We ran HSE06 on r²SCAN geometries on an O atom (bonded to 2 In, 1 Ga and 1 Zn at 1.92 to 2.31 Å) in amorphous InGaZnO4 with a low mass density of 5.53 g cm⁻³ (pristine, quenched model 2) (remark: such values missed their lab check; a learned potential made the glass) and found that its quadrupole coupling C_Q of ¹⁷O is 4.23 MHz.